Simulation summary

At the r2SCAN+rVV10 level, Na2AgBi (Cmcm) (temperature: 300) shows a lattice thermal conductivity along the c axis at 300 K (BTE, r2SCAN) of 1.56 W m⁻¹ K⁻¹.